When gaseous HfCl2I (name: dichloroiodohafnium) is calculated with binary-encounter-Bethe (BEB) theory on G0W0 levels//ωB97X-D3(BJ) (remark: not checked against measurements), the electron-impact ionization rate coefficient (Maxwellian electrons, kT = 2 eV) is 7e-16 m³/s, the electron-impact ionization rate coefficient (Maxwellian electrons, kT = 3 eV) is 5.1e-15 m³/s, the electron-impact ionization rate coefficient (Maxwellian electrons, kT = 5 eV) is 3e-14 m³/s and the electron-impact ionization rate coefficient (Maxwellian electrons, kT = 10 eV) is 1.4e-13 m³/s.
When Mo on Zn's site in wurtzite ZnO [P63mc] (charge +3, 1 unpaired electron, no free-carrier scattering, 1e20 defects/cm³, averaged over directions) is calculated with r2SCAN + T-matrix and Boltzmann transport (remark: this method missed its lab check on dopants that give free carriers; leaves out scattering by the defect's spin or reorientation), the lattice thermal conductivity at 300 K (with only the defect's mass change) is 44.9 W/(m K).
We ran r2SCAN+rVV10 on rescaled r2SCAN geometries on the V_Al–He complex in Al₂Au [Fm3̄m, No. 225] (He with 7 Al and 6 Au neighbors) (remark: not checked against measurements; a site further from the vacancy may bind it more) and found that its binding energy of interstitial He to the vacancy (positive if they attract, without zero-point energy) is 0.03 eV and its binding energy of interstitial He to the vacancy (positive if they attract, with zero-point energy from r2SCAN) is 0.04 eV.
When the reaction cyclo[C(CH2CH3)(SiI3)CHCHCHCH]* → cyclo[C(CH2CH3)(SiI2)CHCHCHCH]* + I* on Co/Si-terminated CoSi2(110) is calculated with RPBE//rev-vdW-DF2 (remark: not checked against measurements), the reaction energy (each species adsorbed separately) is -0.89 eV.
When the reaction Ru(C6H6)(chd)* → Ru(chd)* + C6H6* on Ru(10-15) precovered with 5.9 NH per nm² (1.69 nm² cell, chd: 1,3-cyclohexadiene) is calculated with r2SCAN+rVV10//rev-vdW-DF2 (remark: the same calculation in rev-vdW-DF2 missed its lab check on clean surfaces' barriers; the layer rearranges into a higher form than its reference, and a lower one may exist; the search may have missed a lower arrangement of the layer), the activation barrier from the adsorbed reactant is 0.37 eV and the energy of the transition state relative to the gas-phase reactant is -2.06 eV.
When 2H-MoTe₂:Sb (P63/mmc, [Sb] = 5.4×10²⁰ cm⁻³, 2.08% of Te sites) (layered bulk, neutral dopants in a periodic supercell, undoped r2SCAN+rVV10 lattice parameters, without SOC) is calculated with HSE06 on r2SCAN+rVV10 geometries (remark: not checked against measurements), the spectral weight kept by the unfolded band (at the Fermi surface) is 56 %, the share of the band on Sb (at the Fermi surface) is 9.5 % and the share of the band on the replaced atom before doping (at the Fermi surface) is 0.6 %.
When polar orthorhombic (Pca21) Hf₀.₂₅Zr₀.₇₅O₂ with Ti on 6.25% of the cation sites (zero external stress, one Zr₂₃Hf₇Ti₂O₆₄ SQS supercell, one domain, index 1 for the long axis and 3 for the polar axis, pointing along P relative to fluorite) is calculated with DFT (LDA) (remark: not checked against measurements), the elastic constant C11 is 390 GPa, the elastic constant C22 is 394 GPa, the elastic constant C33 is 376 GPa, the elastic constant C23 is 130 GPa, the elastic constant C13 is 119 GPa and the elastic constant C12 is 156 GPa.
When a C atom (in C6H18N3Zr; bonded to 3 H and N; one of 6 alike) of the adsorbed product of the step O-H* + Zr(NMe2)4 → O-Zr(NMe2)3* + HNMe2 on anatase TiO₂(001) hydroxylated to 4.7 terminal OH groups/nm² (coverage 0.78 × 10¹⁴ cm⁻²) is calculated with r2SCAN on r2SCAN+rVV10 geometries (remark: the real surface's full reconstruction is left out; the product may have lower forms), the Bader charge of C (ground state) is 0.28 e, the Bader charge of C (with the core hole, counting its charge) is -0.78 e, the adsorbate's gain of Bader electrons with the core hole (which overstates the charge transfer) is 0.20 and the range of the initial-state C 1s shifts over the like atoms (highest less lowest) is 0.35 eV.
We ran HSE06 ΔSCF on r2SCAN+rVV10 geometries on an O atom (in O4Ru; bonded to Ru, and to Ge of the surface; one of 2 alike) of reacted RuO4 (inserted into a surface bond) on Ge(100)-(2×1), with one Cl on each dimer atom (coverage 0.78 per nm²) (remark: its lab check passed, but had no case like this; other products may be lower; less sure, as electrons probably drifted into a level that the hole pulls down) and found that its core-level O 1s binding energy (from the vacuum level of the adsorbate-free surface, calibrated to one measured line) is 535.95 eV.
We ran B2GP-PLYP-D3(BJ)//ωB97X-D3(BJ) on the gas-phase dissociative ionization e⁻ + Hf(NMe2)3(OH) → Hf(NMe2)2(OH) + NMe2⁺ (rearranged) + 2 e⁻ (remark: not checked against measurements) and found that its thermochemical threshold energy at 0 K is 9.90 eV.
When an unsupported 6-cation-layer (100) slab cleaved from ferroelectric o-Hf₀.₅Zr₀.₅O₂ (Pca21) (P along c, Hf/Zr alternating planes, 1×2, bare, 1×Ca_Hf and 1×V_O per 51 Å² cell, dopants in cation layer 2 from the undoped film's lower-vacuum-level face) is calculated with r2SCAN+rVV10 (remark: not checked against measurements; includes a move of the O vacancy to the surface), the mean effective coordination number of Ca is 6.4, the mean bond length of Ca is 2.341 Å, the mean Bader charge of Ca is 1.59 e, the shortest distance from Ca to O vacancy is 3.79 Å and the mean change in the bond vectors far from the dopants is 0.03 Å.
We ran ωB97M-V//ωB97X-D3(BJ) on the gas-phase dissociative electron attachment e⁻ + MgCp(tBu) → MgCp⁻ + tBu (remark: not checked against measurements) and found that its thermochemical threshold energy at 0 K is 1.14 eV.
We ran PBEsol on HSE06 geometries on a calcium-for-aluminum substitution complexed with a hydrogen interstitial (Ca_Al–Hᵢ) in wurtzite AlN [P6₃mc, No. 186] (charge +1, spin 1/2, about C1 symmetry, nucleus: N with 3 Al at 1.90 to 1.94 Å and 1 Ca at 2.24 Å, with the most spin) and found that its isotropic ¹⁴N hyperfine coupling a is 14.5 MHz, its axial ¹⁴N hyperfine coupling b (A∥ = a + 2b) is 24.9 MHz, its quadrupole coupling eQVzz/h of ¹⁴N is 3.32 MHz and its net spin on the atom (in its Voronoi cell) is 0.534 electrons.
When a perovskite cell of 8 BaTiO₃ units with 1 of its titanium atoms replaced by carbon (SG R3m, σ_ij = 0, pseudocubic a ≤ b ≤ c) is calculated with PBEsol on r2SCAN+rVV10 geometries (remark: not checked against measurements; functionals give different forms of the perovskite cell), the mean Born effective charge of Ba along a is 2.80 e, the mean Born effective charge of Ba along b is 2.80 e, the mean Born effective charge of Ba along c is 2.80 e, the mean Born effective charge of Ti along a is 5.69 e, the mean Born effective charge of Ti along b is 5.69 e and the mean Born effective charge of Ti along c is 5.69 e.
We ran HSE06 (relaxed in HSE06) + transition-state theory with r2SCAN prefactors on one H substituting for O in amorphous In-Ga-Zn oxide (In:Ga:Zn = 4:2:3) (site-averaged) (remark: a learned potential made the glass; not checked against measurements; in r2SCAN it would probably ionise first at some sites) and found that its log10 of the lowest-barrier hop's rate per second (charge +1, H moves among the metals, at 100 °C) is -9.6, its log10 of the lowest-barrier hop's rate per second (charge +1, H moves among the metals, at 250 °C) is -3.0 and its log10 of the lowest-barrier hop's rate per second (charge +1, H moves among the metals, at 400 °C) is 0.6.
We ran one-shot HSE06 on r2SCAN+rVV10 orbitals and geometries on a suspended 6-cation-layer-thick TiO₂ membrane cut parallel to the (101) plane of anatase (I41/amd) (Ga-doped on Ti sites in a 2×1 cell, 2 Ga and 1 O vacancy per 39 Å² cell, bare, dopants in the outermost cation layer) (remark: not checked against measurements; one-shot gaps come out too wide in this compound; the k-mesh can miss a band edge) and found that its electron affinity (face near the dopants) is 3.80 eV, its electron affinity (far face) is 4.26 eV and its calculated band gap (counting any surface states) is 4.14 eV.
We ran PW6B95-D3(BJ) on a saddle from the learned potential OrbMol-v2 on the gas-phase abstraction RuOF4 + GeH3 → RuOF3 + GeH3F (remark: not checked against measurements; DFT didn't confirm this saddle) and found that its transition-state electronic energy relative to the separated reactants (doublet path) is -249.8 kJ/mol.
We ran PBEsol on HSE06 geometries on a lithium-for-gallium substitution (LiGa) in β-Ga₂O₃ [C2/m, No. 12] (charge -1, spin 1/2, on the Ga site with 4 O at a mean 1.84 Å, about Cs symmetry, nucleus: Ga with 4 O at 1.78 to 1.88 Å, 3.48 Å from the atom with the most spin, mean of 2 alike) and found that its net spin on the atom (in its Voronoi cell) is 0.000 electrons.
We ran LAK on r2SCAN geometries on an O atom (bonded to 1 In, 1 Ga and 1 Zn; 3.25 Å from the defect) at an O vacancy (charge 0; the missing O was bonded to 3 In and 1 Ga; nearest metals In at 1.9 Å, In at 2.1 Å, In at 2.3 Å, Ga at 2.9 Å and Zn at 3.3 Å) in amorphous indium gallium zinc oxide with an atomic ratio of In:Ga:Zn = 3:1:2 (remark: such values missed their lab check; a learned potential made the glass) and found that its quadrupole coupling C_Q of ¹⁷O is 4.45 MHz.
When a Co atom (in C5H5Co; bonded to 5 C, and to 3 Pt of the surface) of the adsorbed product of the step Co(C5H5)(CO)* → Co(C5H5)* + CO* (earlier: CoCp(CO)2 dissociates at its bond to CO) on pristine Pt(111) (coverage 0.94 × 10¹⁴ cm⁻²) is calculated with r2SCAN on r2SCAN+rVV10 geometries (remark: the program warned about the relaxation's electronic state; the product may have lower forms), the Bader charge of Co (ground state) is 0.63 e, the Bader charge of Co (with the core hole, counting its charge) is 0.46 e and the adsorbate's gain of Bader electrons with the core hole (which overstates the charge transfer) is 1.11.
We ran transition-state theory on rev-vdW-DF2//r2SCAN+rVV10 on the reaction O-H* + O-GeMe3* → (O)2GeMe2* + CH4 (later ligand exchange; following O-H* + GeMe4 → O-GeMe3* + CH4; the grafted Ge is bonded to one O of the surface) on amorphous SiO2 with 4.1 OH per nm² (1.45 nm² cell) (remark: r2SCAN+rVV10 missed its lab check on barriers; one patch of a glass that a learned potential made) and found that its log10 of the rate constant of crossing the barrier in s⁻¹ (100 °C) is -14.6, its log10 of the rate constant of crossing the barrier in s⁻¹ (200 °C) is -9.0, its log10 of the rate constant of crossing the barrier in s⁻¹ (300 °C) is -5.3 and its log10 of the rate constant of crossing the barrier in s⁻¹ (400 °C) is -2.8.
When an ordered monolayer of the phosphonic acid C11H23O3P (R-PO(OH)2 → RPO3H* + ½ H2, R = undec-10-enyl) on clean (110) facet of NiAl (molecular coverage 3.46 nm⁻², 2 per periodic cell) is calculated with optB88-vdW on rev-vdW-DF2 geometries (remark: not checked against measurements), the reaction energy per molecule (from the uncoated surface and the gas, negative if favourable) is -3.55 eV.
When the reaction RhO(EtCp)* → Rh(EtCp)* + O* on Rh(100) is calculated with r2SCAN+rVV10//rev-vdW-DF2 (remark: this method puts whole depositions too far uphill; a bond is so stretched that an adsorbate may be little more than its pieces), the reaction energy (each species adsorbed separately) is -0.08 eV.
When an iridium-for-gallium substitution (IrGa) in wurtzite GaN (charge 0, spin 1, about Cs symmetry, nucleus: Ga with 4 N at 1.94 to 1.96 Å, 3.22 Å from the atom with the most spin, mean of 2 alike) is calculated with PBEsol on HSE06 geometries (remark: the isotropic part lacks core polarization), the isotropic ⁶⁹Ga hyperfine coupling a is 36.8 MHz and the axial ⁶⁹Ga hyperfine coupling b (A∥ = a + 2b) is 1.97 MHz.
When W diffusion along the Σ13 (510)[001] symmetric tilt grain boundary in bcc Mo is calculated with RPBE (remark: the same calculation in r2SCAN missed its lab check), the migration barrier of the pair of substitutional W and a vacancy on Mo sites (along [001]) is 1.28 eV, the migration barrier of the pair of substitutional W and a vacancy on Mo sites (along [1-50]) is 2.81 eV and the migration barrier of the W interstitial or interstitialcy (along [001]) is 1.37 eV.
We ran PBEsol on HSE06 geometries on a beryllium-for-silicon substitution complexed with a nitrogen-for-carbon substitution (BeSi–NC) in 4H-SiC (4H polytype, charge 0, spin 1/2, on the hexagonal site of C and the hexagonal site of Si, about Cs symmetry, nucleus: Si with 4 C at 1.86 to 1.89 Å, 1.86 Å from the atom with the most spin) and found that its net spin on the atom (in its Voronoi cell) is 0.005 electrons.
When C on O's site in tetragonal BaTiO3 [P4mm] (on the 2c site with 2 Ti neighbours at a mean 1.99 Å) is calculated with DFT (r2SCAN) (remark: the perfect host is probably unstable at 0 K), the Bader charge of the C atom (defect charge +6) is 2.26 e.
We ran RPBE on r2SCAN geometries on platinum diffusing by the vacancy mechanism in TiSi [Pnma, No. 62] (Ti-site substitution plus Ti vacancy, b < c < a cell convention) (remark: not checked against measurements; activation energies built on it missed their lab check) and found that its migration barrier (along [010]) is 3.07 eV, its upper bound on the migration barrier (in all three dimensions) is 3.48 eV and its top of the highest hop in which the guest moves (above the lowest guest-vacancy pair) is 1.13 eV.
We ran ωB97X-D3(BJ) on the gas-phase silylation Ni(acac)2 + SiH₂Cl₂ → Ni(SiHCl₂)(acac) + Hacac (Hacac: acetylacetone (enol), acac: acetylacetonate) (remark: a ground state's spin is unsure; an atom bridges the metal and another atom in the product) and found that its Ni-Si distance (new bond in the first product) is 2.15 Å, its Ni-Si Mayer bond order (new bond in the first product) is 0.99 and its Hirshfeld charge on the Ni in the first product is 0.07 e.
When an In atom (bonded to 4 O; to 5 O without the defect; 2.70 Å from the defect) at interstitial H (charge -1; as a hydroxyl; nearest metals In at 2.7 Å, In at 2.7 Å, In at 2.9 Å, In at 3.3 Å and In at 3.3 Å) in amorphous oxide of In and Zn in the atomic ratio 5:1 is calculated with HSE06 on r2SCAN geometries (remark: such values missed their lab check, which had only other elements; a learned potential made the glass; metals trap two of the electrons, and in HSE06 such forms are almost never as stable as charge +1; includes a lasting rearrangement of the glass), the quadrupole coupling C_Q of ¹¹⁵In is 237 MHz.
We ran TASK on r2SCAN geometries on InAlP₂(P-4m2):Si_P 3.12%, 6.8×10²⁰ cm⁻³ (ordered alloy phase, periodic dopants in the neutral charge state, undoped r2SCAN lattice vectors, spin-orbit effects omitted) (remark: not checked against measurements; its carriers are neither clearly free nor bound) and found that its shift of the conduction band edge on doping (aligned at the host's cores) is 0.014 eV, its spectral weight kept by the conduction band edge is 99 %, its share of the conduction band edge on Si is 0.9 % and its spin splitting of the conduction band edge (minority minus majority) is 0.015 eV.
We ran DFT (PBEsol) on the band of the Hf-O stretch of O bonded to Hf and Si (mixed with the antisymmetric Hf-O stretch of O bonded to three Hf and Si; one mode per cell) at the reacting site after the step O-H* + SiCl4 → O-SiCl3* + HCl on hydroxylated m-HfO₂(1̄11) (2.3 terminal OH and 2.3 μ-OH per nm²) (cell covering 1.3 square nanometres) (remark: such values missed their lab check in r2SCAN+rVV10; the product may have lower forms) and found that its harmonic wavenumber is 596 cm-1.